Relaxed structures from a DFT study of CO adsorbed on hydroxylated MgO(111), with 13.1 bridging OH per nm²

They can include metastable forms and reference structures, such as a clean host or a free molecule. Learned potentials proposed many of the starting structures, and made any amorphous part.

A slab (CH24Mg36O49), relaxed in r2SCAN+rVV10 with the first 36 atoms held:
110
Lattice="10.2758 0 0 -5.1379 8.8991 0 0 0 26" pbc="T T F"
H 0.854 1.482 5
H 5.992 1.482 5
H 3.423 2.966 5
H 8.561 2.966 5
H 0.854 4.449 5
H 5.992 4.449 5
H -1.714 5.932 5
H 3.423 5.932 5
H 0.854 7.415 5
H 5.992 7.415 5
H -1.714 8.898 5
H 3.424 8.898 5
O 0.855 1.48 5.954
O 5.993 1.48 5.954
O 3.424 2.963 5.954
O 8.562 2.963 5.954
O 0.855 4.446 5.954
O 5.993 4.446 5.954
O -1.714 5.929 5.954
O 3.424 5.929 5.954
O 0.855 7.412 5.954
O 5.993 7.412 5.954
O -1.714 8.896 5.954
O 3.424 8.896 5.954
Mg 2.567 1.48 7.016
Mg 7.705 1.48 7.016
Mg -0.002 2.963 7.016
Mg 5.136 2.963 7.016
Mg 2.567 4.446 7.016
Mg 7.705 4.446 7.016
Mg -0.002 5.93 7.016
Mg 5.136 5.93 7.016
Mg -2.57 7.413 7.016
Mg 2.567 7.413 7.016
Mg -0.002 8.896 7.016
Mg 5.136 8.896 7.016
O 4.28 1.48 8.235
O 9.418 1.48 8.235
O 1.71 2.963 8.234
O 6.849 2.963 8.234
O -0.858 4.447 8.235
O 4.279 4.447 8.234
O 1.71 5.93 8.235
O 6.849 5.931 8.236
O -0.859 7.413 8.236
O 4.28 7.413 8.235
O -3.427 8.896 8.235
O 1.711 8.896 8.234
Mg 0.855 1.48 9.448
Mg 5.993 1.48 9.446
Mg 3.423 2.964 9.446
Mg 8.561 2.963 9.446
Mg 0.855 4.447 9.447
Mg 5.992 4.447 9.446
Mg -1.714 5.93 9.448
Mg 3.423 5.929 9.446
Mg 0.854 7.413 9.448
Mg 5.993 7.414 9.448
Mg -1.715 8.896 9.449
Mg 3.423 8.897 9.447
O 2.566 1.481 10.658
O 7.705 1.48 10.659
O -0.002 2.963 10.659
O 5.136 2.964 10.658
O 2.567 4.447 10.659
O 7.704 4.446 10.658
O -0.002 5.931 10.66
O 5.135 5.928 10.657
O -2.571 7.414 10.667
O 2.567 7.413 10.659
O -0.001 8.896 10.658
O 5.136 8.897 10.66
Mg 4.281 1.482 11.868
Mg 9.418 1.481 11.879
Mg 1.711 2.964 11.878
Mg 6.848 2.964 11.878
Mg -0.857 4.446 11.874
Mg 4.28 4.447 11.878
Mg 1.711 5.93 11.879
Mg 6.848 5.929 11.878
Mg -0.858 7.414 11.887
Mg 4.278 7.413 11.872
Mg -3.427 8.897 11.887
Mg 1.711 8.897 11.878
O 3.427 0.003 12.94
O 0.854 1.483 12.943
O 5.991 1.481 12.939
O 3.424 2.962 12.939
O 8.561 2.965 12.94
O 0.855 4.447 12.94
O 5.993 4.448 12.942
O -1.714 5.926 12.94
O 3.425 5.931 12.94
O 0.857 7.414 12.943
O 5.988 7.412 12.938
O 3.424 8.896 12.94
H 3.475 0.089 13.889
H 0.865 1.478 13.896
H 5.987 1.484 13.893
H 8.563 2.95 13.894
H 3.429 2.96 13.893
H 0.855 4.439 13.893
H 5.992 4.446 13.896
H -1.72 5.854 13.89
H 3.408 5.923 13.894
H 0.845 7.421 13.896
H 5.915 7.364 13.887
H 3.415 8.894 13.893
C -2.362 7.889 15.854
O -2.933 6.931 16.013

A slab (CH24Mg36O49), relaxed in r2SCAN+rVV10 with the first 36 atoms held:
110
Lattice="10.2758 0 0 -5.1379 8.8991 0 0 0 26" pbc="T T F"
H 0.854 1.482 5
H 5.992 1.482 5
H 3.423 2.966 5
H 8.561 2.966 5
H 0.854 4.449 5
H 5.992 4.449 5
H -1.714 5.932 5
H 3.423 5.932 5
H 0.854 7.415 5
H 5.992 7.415 5
H -1.714 8.898 5
H 3.424 8.898 5
O 0.855 1.48 5.954
O 5.993 1.48 5.954
O 3.424 2.963 5.954
O 8.562 2.963 5.954
O 0.855 4.446 5.954
O 5.993 4.446 5.954
O -1.714 5.929 5.954
O 3.424 5.929 5.954
O 0.855 7.412 5.954
O 5.993 7.412 5.954
O -1.714 8.896 5.954
O 3.424 8.896 5.954
Mg 2.567 1.48 7.016
Mg 7.705 1.48 7.016
Mg -0.002 2.963 7.016
Mg 5.136 2.963 7.016
Mg 2.567 4.446 7.016
Mg 7.705 4.446 7.016
Mg -0.002 5.93 7.016
Mg 5.136 5.93 7.016
Mg -2.57 7.413 7.016
Mg 2.567 7.413 7.016
Mg -0.002 8.896 7.016
Mg 5.136 8.896 7.016
O 4.28 1.48 8.235
O 9.418 1.48 8.235
O 1.711 2.963 8.234
O 6.849 2.963 8.234
O -0.858 4.447 8.235
O 4.28 4.447 8.234
O 1.711 5.93 8.235
O 6.849 5.93 8.236
O -0.859 7.413 8.235
O 4.28 7.413 8.235
O -3.427 8.896 8.235
O 1.711 8.896 8.234
Mg 0.855 1.48 9.448
Mg 5.993 1.48 9.446
Mg 3.423 2.964 9.446
Mg 8.561 2.963 9.446
Mg 0.855 4.447 9.446
Mg 5.993 4.447 9.446
Mg -1.714 5.93 9.448
Mg 3.423 5.929 9.446
Mg 0.854 7.413 9.448
Mg 5.993 7.413 9.448
Mg -1.715 8.896 9.449
Mg 3.424 8.896 9.447
O 2.567 1.481 10.658
O 7.705 1.48 10.659
O -0.002 2.963 10.659
O 5.137 2.964 10.658
O 2.567 4.447 10.659
O 7.704 4.445 10.658
O -0.001 5.93 10.66
O 5.135 5.929 10.658
O -2.57 7.413 10.667
O 2.567 7.413 10.659
O 0 8.896 10.658
O 5.137 8.897 10.66
Mg 4.281 1.482 11.87
Mg 9.418 1.481 11.878
Mg 1.712 2.964 11.877
Mg 6.849 2.964 11.878
Mg -0.857 4.446 11.872
Mg 4.28 4.447 11.878
Mg 1.711 5.93 11.878
Mg 6.848 5.929 11.878
Mg -0.857 7.414 11.886
Mg 4.279 7.413 11.873
Mg -3.426 8.897 11.886
Mg 1.711 8.897 11.877
O 3.427 0.003 12.939
O 0.854 1.483 12.942
O 5.992 1.481 12.939
O 3.424 2.963 12.939
O 8.562 2.966 12.94
O 0.854 4.447 12.94
O 5.993 4.448 12.942
O -1.713 5.926 12.94
O 3.425 5.931 12.94
O 0.857 7.414 12.942
O 5.989 7.412 12.94
O 3.424 8.897 12.94
H 3.469 0.07 13.889
H 0.867 1.477 13.896
H 5.986 1.482 13.893
H 8.564 2.947 13.894
H 3.43 2.958 13.893
H 0.859 4.438 13.893
H 5.993 4.447 13.896
H -1.713 5.841 13.888
H 3.409 5.924 13.894
H 0.848 7.422 13.896
H 5.923 7.371 13.889
H 3.416 8.895 13.893
C -2.31 7.816 15.867
O -2.869 6.856 16.055

A slab (CH24Mg36O49), relaxed in r2SCAN+rVV10 with the first 36 atoms held:
110
Lattice="10.2758 0 0 -5.1379 8.8991 0 0 0 26" pbc="T T F"
H 0.854 1.482 5
H 5.992 1.482 5
H 3.423 2.966 5
H 8.561 2.966 5
H 0.854 4.449 5
H 5.992 4.449 5
H -1.714 5.932 5
H 3.423 5.932 5
H 0.854 7.415 5
H 5.992 7.415 5
H -1.714 8.898 5
H 3.424 8.898 5
O 0.855 1.48 5.954
O 5.993 1.48 5.954
O 3.424 2.963 5.954
O 8.562 2.963 5.954
O 0.855 4.446 5.954
O 5.993 4.446 5.954
O -1.714 5.929 5.954
O 3.424 5.929 5.954
O 0.855 7.412 5.954
O 5.993 7.412 5.954
O -1.714 8.896 5.954
O 3.424 8.896 5.954
Mg 2.567 1.48 7.016
Mg 7.705 1.48 7.016
Mg -0.002 2.963 7.016
Mg 5.136 2.963 7.016
Mg 2.567 4.446 7.016
Mg 7.705 4.446 7.016
Mg -0.002 5.93 7.016
Mg 5.136 5.93 7.016
Mg -2.57 7.413 7.016
Mg 2.567 7.413 7.016
Mg -0.002 8.896 7.016
Mg 5.136 8.896 7.016
O 4.28 1.48 8.235
O 9.418 1.48 8.234
O 1.711 2.963 8.234
O 6.849 2.963 8.234
O -0.858 4.447 8.235
O 4.28 4.446 8.235
O 1.71 5.93 8.235
O 6.849 5.93 8.235
O -0.858 7.413 8.235
O 4.28 7.413 8.233
O -3.427 8.896 8.235
O 1.71 8.896 8.235
Mg 0.855 1.481 9.446
Mg 5.992 1.48 9.447
Mg 3.423 2.963 9.447
Mg 8.561 2.963 9.447
Mg 0.854 4.447 9.447
Mg 5.993 4.446 9.446
Mg -1.714 5.931 9.449
Mg 3.424 5.93 9.446
Mg 0.853 7.413 9.449
Mg 5.993 7.413 9.446
Mg -1.714 8.895 9.449
Mg 3.424 8.896 9.446
O 2.566 1.482 10.658
O 7.705 1.48 10.658
O -0.002 2.964 10.66
O 5.136 2.963 10.659
O 2.567 4.447 10.659
O 7.704 4.445 10.658
O -0.003 5.931 10.664
O 5.137 5.929 10.658
O -2.57 7.413 10.661
O 2.57 7.413 10.655
O -0.004 8.895 10.663
O 5.136 8.896 10.658
Mg 4.28 1.481 11.878
Mg 9.418 1.479 11.876
Mg 1.711 2.963 11.879
Mg 6.849 2.963 11.879
Mg -0.858 4.446 11.879
Mg 4.28 4.447 11.876
Mg 1.712 5.929 11.875
Mg 6.848 5.929 11.873
Mg -0.856 7.413 11.896
Mg 4.281 7.413 11.878
Mg -3.428 8.896 11.873
Mg 1.712 8.896 11.872
O 3.421 0.001 12.942
O 0.855 1.478 12.94
O 5.994 1.479 12.939
O 3.424 2.964 12.941
O 8.562 2.962 12.941
O 0.855 4.446 12.94
O 5.993 4.447 12.94
O -1.718 5.925 12.942
O 3.424 5.929 12.94
O 0.864 7.413 12.94
O 5.994 7.413 12.939
O 3.423 8.895 12.94
H 3.348 0.046 13.892
H 8.564 -0.001 13.893
H 0.839 1.489 13.894
H 5.993 1.464 13.893
H 3.423 2.977 13.895
H 8.558 2.953 13.894
H 5.979 4.441 13.893
H 0.857 4.468 13.893
H -1.785 5.883 13.891
H 3.426 5.93 13.894
H -4.28 7.413 13.893
H 0.965 7.43 13.888
C -0.3 7.396 15.871
O -1.414 7.366 16.041

A slab (CH24Mg36O49), relaxed in r2SCAN+rVV10 with the first 36 atoms held:
110
Lattice="10.2758 0 0 -5.1379 8.8991 0 0 0 26" pbc="T T F"
H 0.854 1.482 5
H 5.992 1.482 5
H 3.423 2.966 5
H 8.561 2.966 5
H 0.854 4.449 5
H 5.992 4.449 5
H -1.714 5.932 5
H 3.423 5.932 5
H 0.854 7.415 5
H 5.992 7.415 5
H -1.714 8.898 5
H 3.424 8.898 5
O 0.855 1.48 5.954
O 5.993 1.48 5.954
O 3.424 2.963 5.954
O 8.562 2.963 5.954
O 0.855 4.446 5.954
O 5.993 4.446 5.954
O -1.714 5.929 5.954
O 3.424 5.929 5.954
O 0.855 7.412 5.954
O 5.993 7.412 5.954
O -1.714 8.896 5.954
O 3.424 8.896 5.954
Mg 2.567 1.48 7.016
Mg 7.705 1.48 7.016
Mg -0.002 2.963 7.016
Mg 5.136 2.963 7.016
Mg 2.567 4.446 7.016
Mg 7.705 4.446 7.016
Mg -0.002 5.93 7.016
Mg 5.136 5.93 7.016
Mg -2.57 7.413 7.016
Mg 2.567 7.413 7.016
Mg -0.002 8.896 7.016
Mg 5.136 8.896 7.016
O 4.28 1.48 8.234
O 9.418 1.48 8.235
O 1.711 2.963 8.234
O 6.849 2.964 8.236
O -0.859 4.447 8.236
O 4.28 4.447 8.235
O 1.711 5.93 8.234
O 6.849 5.929 8.236
O -0.858 7.413 8.235
O 4.28 7.413 8.234
O -3.427 8.896 8.234
O 1.711 8.896 8.235
Mg 0.855 1.48 9.446
Mg 5.993 1.481 9.448
Mg 3.423 2.963 9.446
Mg 8.561 2.963 9.448
Mg 0.855 4.447 9.446
Mg 5.993 4.447 9.448
Mg -1.715 5.93 9.448
Mg 3.423 5.93 9.445
Mg 0.855 7.413 9.446
Mg 5.993 7.412 9.448
Mg -1.715 8.896 9.447
Mg 3.423 8.896 9.447
O 2.567 1.48 10.659
O 7.704 1.48 10.66
O 0 2.963 10.658
O 5.136 2.962 10.658
O 2.566 4.447 10.658
O 7.705 4.447 10.667
O 0 5.93 10.657
O 5.136 5.931 10.658
O -2.571 7.413 10.66
O 2.567 7.413 10.659
O -0.002 8.896 10.659
O 5.136 8.896 10.659
Mg 4.279 1.481 11.878
Mg 9.418 1.478 11.873
Mg 1.711 2.964 11.878
Mg 6.847 2.963 11.887
Mg -0.857 4.447 11.878
Mg 4.278 4.446 11.869
Mg 1.711 5.929 11.878
Mg 6.847 5.93 11.887
Mg -0.858 7.415 11.872
Mg 4.279 7.412 11.877
Mg -3.428 8.896 11.879
Mg 1.71 8.896 11.878
O 0.853 1.481 12.94
O 5.99 1.478 12.942
O 3.424 2.965 12.939
O 8.564 2.961 12.939
O 0.853 4.447 12.942
O 5.985 4.446 12.94
O -1.712 5.933 12.939
O 3.424 5.928 12.939
O 0.853 7.412 12.94
O 5.99 7.415 12.943
O -1.715 8.896 12.94
O 3.423 8.896 12.94
H 3.43 0.005 13.893
H 0.867 1.472 13.894
H 5.99 1.492 13.896
H -1.642 2.918 13.888
H 3.425 2.972 13.893
H 0.854 4.446 13.896
H 5.899 4.45 13.89
H 3.425 5.921 13.893
H -1.637 5.973 13.888
H 0.867 7.422 13.894
H 5.989 7.402 13.896
H 3.429 8.888 13.893
C 7.22 4.471 15.842
O -1.94 4.471 15.999
